Computed values

When Al3GaTiO8 (Cm, No. 8) is calculated with DFT (r2SCAN), the largest normal-mode wavenumber at the simulation cell's Brillouin-zone center is 882.6 1/cm and the energy relative to the composition-weighted average of Ga4TiO8 and Al4TiO8 in their C2/m forms is 6.104 meV atom⁻¹.
We ran DFT-LDA on CSbO3 (R-3m, No. 166) and found that its largest normal-mode wavenumber at the simulation cell's Brillouin-zone center is 1518 1/cm.
We ran DFT (PBEsol) on NiCN2 (nickel carbodiimide) (R-3m, No. 166) (-3% biaxial strain in the (0001) plane) and found that its largest normal-mode wavenumber at the simulation cell's Brillouin-zone center is 1967 1/cm, its largest atomic spin magnetic moment is 1.095 μ_B, its energy relative to the unstrained structure is 10.37 meV atom⁻¹ and its mean in-plane stress σ∥ (positive = tensile) is -6.158 GPa.
We ran DFT (r2SCAN) on HfPb3O8 (Immm, No. 71) and found that its largest normal-mode wavenumber at the simulation cell's Brillouin-zone center is 701.5 1/cm.
When NiPtAl4 (P4/mmm) is calculated with EAM (force field), the largest normal-mode wavenumber at the simulation cell's Brillouin-zone center is 313.6 1/cm and the energy relative to the composition-weighted average of PtAl2 and NiAl2 in their Fm-3m forms is 12.52 meV atom⁻¹.
When MgInBr2Cl (P4/mmm) is calculated with GAM, the largest normal-mode wavenumber at the simulation cell's Brillouin-zone center is 274.5 1/cm.
When SiGe5P8 (Cc, No. 9) is calculated with DFT (PBEsol), the largest normal-mode wavenumber at the simulation cell's Brillouin-zone center is 494.1 1/cm and the energy relative to the composition-weighted average of Si3P4 and Ge3P4 in their P31c forms is 1.773 meV atom⁻¹.
When Sc6Cu4AlIn (I4/mmm, No. 139) is calculated with DFT (r2SCAN), the largest normal-mode wavenumber at the simulation cell's Brillouin-zone center is 275.7 1/cm and the energy relative to the composition-weighted average of Sc3Cu2Al and Sc3Cu2In in their P4/mmm forms is 6.179 meV atom⁻¹.
When BaNb2F6 (P-31m) is calculated with hybrid DFT (HSE06), the largest normal-mode wavenumber at the simulation cell's Brillouin-zone center is 514.4 1/cm.
When orthorhombic perovskite lanthanum gallate is calculated with DFT (PBEsol), the largest normal-mode wavenumber at the simulation cell's Brillouin-zone center is 681.5 1/cm.
We ran DFT (r2SCAN) on Ti4CoIrAl4 (P-1, No. 2) (remark: doubtful: the cells may be in different spin or electronic states, so their differences needn't come from the stated change) and found that its largest normal-mode wavenumber at the simulation cell's Brillouin-zone center is 372.1 1/cm and its energy relative to the composition-weighted average of Ti2CoAl2 and Ti2IrAl2 in their C2/m forms is -26.44 meV atom⁻¹.
We ran AM05 on Cs2NaP (P63/mmc, No. 194) and found that its largest normal-mode wavenumber at the simulation cell's Brillouin-zone center is 191.1 1/cm.